Computed values

gas-phase dissociative ionization e⁻ + BMe2(OCH2CF3) → BMe2 + OCH2CF3⁺ (rearranged) + 2 e⁻
functional: B2GP-PLYP-D3(BJ)//ωB97X-D3(BJ)
remark: not checked against measurements
thermodynamic energy threshold E_thr at 0 K: 13.69 eV

the gas-phase dissociative ionization e⁻ + RhCp(NH3) → Rh(NH3) + Cp⁺ + 2 e⁻
functional: PBE0-D3(BJ)//ωB97X-D3(BJ)
remark: not checked against measurements
thermodynamic energy threshold E_thr at 0 K: 11.61 eV

the gas-phase ion-pair formation e⁻ + RuClBr2 → RuClBr⁺ + Br⁻ + e⁻
functional: CCSD(T)//ωB97X-D3(BJ)
remark: not checked against measurements
thermodynamic energy threshold E_thr at 0 K: 8.21 eV

gas-phase dissociative electron attachment e⁻ + c-C4H3F5 → C4H2F5⁻ (SMILES FC1[CH]C(F)(F)C1(F)F) + H, parent molecule: 1,1,2,2,3-pentafluorocyclobutane
functional: ωB97M-V//ωB97X-D3(BJ)
remark: not checked against measurements
thermodynamic energy threshold E_thr at 0 K: 1.71 eV

the gas-phase ion-pair formation e⁻ + GeH2(tBu) → GeH(tBu)⁺ + H⁻ + e⁻
functional: r²SCAN-D4//ωB97X-D3(BJ)
remark: not checked against measurements
thermodynamic energy threshold E_thr at 0 K: 9.47 eV

gas-phase EI fragmentation YCl2I + e⁻ → [YClI]⁺ + Cl + 2e⁻
functional: ωB97M-V//ωB97X-D3(BJ)
remark: not checked against measurements
thermodynamic energy threshold E_thr at 0 K: 11.88 eV

gas-phase dissociative ionization e⁻ + Hf(NH2)2(NMe2) → Hf(NH2)2 + NMe2⁺ + 2 e⁻
functional: B2GP-PLYP-D3(BJ)//ωB97X-D3(BJ)
remark: not checked against measurements; the spin-orbit correction may lower a closed shell slightly too much; a ground state's spin is unsure; the ion is taken intact, though it has a lower isomer
thermodynamic energy threshold E_thr at 0 K: 12.67 eV

the gas-phase dissociative ionization e⁻ + Si(tBu)Cl2 → SiCl2 + tBu⁺ + 2 e⁻
functional: CCSD(T)//ωB97X-D3(BJ)
remark: not checked against measurements
thermodynamic energy threshold E_thr at 0 K: 8.53 eV

gas-phase dissociative electron attachment e⁻ + Hf(CH2Ph)Cl3 → Hf(CH2Ph)Cl2 + Cl⁻
functional: ωB97M-V//ωB97X-D3(BJ)
remark: not checked against measurements
thermodynamic energy threshold E_thr at 0 K: 1.54 eV

gas-phase dissociative ionization e⁻ + PCl2(OEt) → PCl(OEt)⁺ + Cl + 2 e⁻
functional: CCSD(T)//ωB97X-D3(BJ)
remark: not checked against measurements
thermodynamic energy threshold E_thr at 0 K: 10.86 eV

WH2Cl3 + Cl⁺ + 2e⁻ channel in the electron ionization of gas-phase WH2Cl4
functional: ωB97M-V//ωB97X-D3(BJ)
remark: not checked against measurements; a structure keeps a stray imaginary mode
thermodynamic energy threshold E_thr at 0 K: 15.54 eV

gas-phase dissociative electron attachment e⁻ + PH(NHMe)2 → PH(NHMe) + NHMe⁻
functional: ωB97M-V//ωB97X-D3(BJ)
remark: not checked against measurements
thermodynamic energy threshold E_thr at 0 K: 2.77 eV

the gas-phase dissociative electron attachment e⁻ + BH2(SiH3) → BH2 + SiH3⁻
functional: r²SCAN-D4//ωB97X-D3(BJ)
remark: not checked against measurements
thermodynamic energy threshold E_thr at 0 K: 2.13 eV

the gas-phase dissociative electron attachment e⁻ + IrO2Cl → IrO2⁻ + Cl
functional: r²SCAN-D4//ωB97X-D3(BJ)
remark: not checked against measurements
thermodynamic energy threshold E_thr at 0 K: 0.27 eV

gas-phase dissociative ionization e⁻ + TMDSO → CH3SiHOSiH(CH3)2 + CH3⁺ + 2 e⁻, parent molecule: 1,1,3,3-tetramethyldisiloxane
functional: CCSD(T)//ωB97X-D3(BJ)
remark: not checked against measurements
thermodynamic energy threshold E_thr at 0 K: 13.78 eV

electron-impact dissociative attachment of CHFClBr gas forming CHFBr and Cl⁻
functional: B2GP-PLYP-D3(BJ)//ωB97X-D3(BJ)
remark: not checked against measurements
thermodynamic energy threshold E_thr at 0 K: -0.17 eV